We ran GGA-PBE on Ce2Ir5B2 in R-3m and found that its formation energy is -0.74 eV per atom.

When GaAs containing 10^20.4 Zn atoms/cm³, grown at 700 °C and anion richness 0.5 (0 = anion-poor, 1 = anion-rich) is calculated with VASP (PBEsol with hybrid band edges), the log10 of the holes per cm³ is 19.96, the acceptor level is 0.0223 eV and the supersaturation is 0.165 eV.

We ran r²SCAN on SnRu6Mo12Se24 in P-1 and found that its calculated band gap is 0.00 eV.

We ran r²SCAN on KYTiO4 in Pnma and found that its electron self-trapping energy is 0.84 eV, its depth of the self-trapped electron's level is 2.12 eV and its depth of the level of an electron self-trapped on Ti is 2.12 eV.

We ran our DFT code (PBEsol) on TiN: the TiN(001) surface with 1 N and 4 O added, structure a7f09b and found that its energy from the start is -5.51 eV.

We ran r²SCAN on Si: silicon with 1 Li and 1 H added, and 1 Si removed, in charge state −2, structure a3d10f and found that its energy from the start is -0.69 eV.

We ran HSE (33% exact exchange) defect energies in mass action on CuI containing 10^15.1 S atoms/cm³, grown at 200 °C and anion richness 0.86 (0 = anion-poor, 1 = anion-rich) and found that its log10 of the holes per cm³ is 20.27, its log10 of the solubility per cm³ is 14.67 and its supersaturation is 0.0408 eV.

When LaMgGa in P-62m is calculated with r2SCAN+rVV10, the magnetic moment is 0.00 μB per atom.

We ran HSE06, with the vacuum from r2SCAN+rVV10 on the (0001) surface of Rb3Ag3As2 in R-3m and found that its ionisation energy by HSE06 at the most stable face is 2.73 eV and its electron affinity by HSE06 is 0.84 eV.

We ran GGA-PBE on the (211) surface of CsCl-type LuPd in Pm-3m and found that its work function is 3.27 eV.

When BaSrHgTe3 in Pnma is calculated with r2SCAN+rVV10, the density is 6.24 g/cm³, the energy above competing phases is 52 meV/atom and the cohesive energy is 3.46 eV/atom.

When the (201) surface of Sc4O4SeS in P2/m is calculated with band alignment in G0W0 (on r2SCAN's bands), the ionisation energy by G0W0 is 6.17 eV and the electron affinity by G0W0 at the most stable face is 2.85 eV.

When ZrFeAs in P-62m (compare: mixture) is calculated with GGA-PBEsol, the volume in PBEsol is 15.08 Å³ per atom, the formation energy in PBEsol is -0.816 eV per atom and the largest moment on an atom in PBEsol is 1.60 μB.

When RbMgCl3 in Pm-3m is calculated with r²SCAN, the electronic permittivity by r2SCAN is 2.73.

We ran a fit to the RPA's screening (on r2SCAN's bands) on copper(I) iodide in F-43m and found that its inverse range of the screening is 1.24 Å⁻¹.

When the CBrI(CH3)(CN) system is calculated with our DFT code (PBE-D3), the lattice energy is 72.1 kJ/mol and the molar volume is 94.2 cm³/mol.